Computed values

crystal, space group, case, functional, remark, result
monoclinic hafnium oxide, -, "nearest-neighbor Hᵢ–Oᵢ pair, spin-polarized, total moment 1 μB at charge state -2 and 0 μB at charge state -3, not the lowest-energy structure but a metastable one at charge state -2", hybrid DFT (HSE06), one charge is never the lowest (negative U); the pair isn't bound at some charges; the host also self-traps holes; such values missed their lab check, PL band width W(0 K) for hole capture by the -3 state 0.54 eV
HZO (HfZrO₄), Pc, "nearest-neighbor Va_O–Va_O pair, Hf2Zr1-coordinated O site (⟨d⟩ 2.11 Å) and Hf2Zr2-coordinated O site (⟨d⟩ 2.19 Å), net magnetization 0 μB at charge +2, 1 μB at charge +1", HISS, a lower electronic state was found; the host also self-traps holes; such values missed their lab check, PL band width W(0 K) for hole capture by the +1 state 0.51 eV
α-alumina, -, "point defect Taᵢ, total magnetization (μB): 2 for q = +1, 1 for q = 0", hybrid DFT (HSE06), such values missed their lab check, PL band width W(0 K) for hole capture by the 0 state 0.61 eV
diamond (carbon), -, "nearest-neighbor Sn_C–Va_C pair, total magnetization (μB): 1 for q = +1, 2 for q = 0", DD-r²SCAN, such values missed their lab check, photoluminescence linewidth at 0 K for recombination of a conduction-band electron with the defect in charge state +1 0.18 eV; PL band width W(0 K) for hole capture by the 0 state 0.18 eV
diamond cubic Si, Fd-3m, "Te on Si's site next to interstitial O, net spin 0 μB at charge +2 and 1 μB at charge +1", DD-r²SCAN, such values missed their lab check, photoluminescence linewidth at 0 K for recombination of a conduction-band electron with the defect in charge state +2 0.07 eV; PL band width W(0 K) for hole capture by the +1 state 0.08 eV
wurtzite aluminum nitride, P6₃mc, "point defect Sb_N, total magnetization (μB): 2 for q = +2, 1 for q = +1", DFT (r2SCAN), the spin is unsure; such values missed their lab check, photoluminescence linewidth at 0 K for recombination of a conduction-band electron with the defect in charge state +2 0.49 eV
4H-silicon carbide, P6₃mc, "nearest-neighbor B_C–Va_Si pair, on the hexagonal site of Si and the quasi-cubic site of C, magnetic moment 1 μB at charge +2 and 0 μB at charge +1, metastable configuration at charge +1", DFT (r2SCAN), it has rearranged away from the named sites; a lower state was found; one charge is never the lowest (negative U); the same atoms are lower as another defect; such values missed their lab check, photoluminescence linewidth at 0 K for recombination of a conduction-band electron with the defect in charge state +2 0.34 eV; PL band width W(0 K) for hole capture by the +1 state 0.32 eV
beta-Ga2O3, C2/m, "N on O's site next to a vacancy of O, on the O site with 4 Ga neighbours at a mean 2.01 Å and the O site with 3 Ga neighbours at a mean 1.87 Å, net spin 1 μB at charge 0 and 0 μB at charge -1, in a metastable form at charge 0", DD-r²SCAN, one charge is never the lowest (negative U); such values missed their lab check, photoluminescence linewidth at 0 K for recombination of a conduction-band electron with the defect in charge state 0 0.55 eV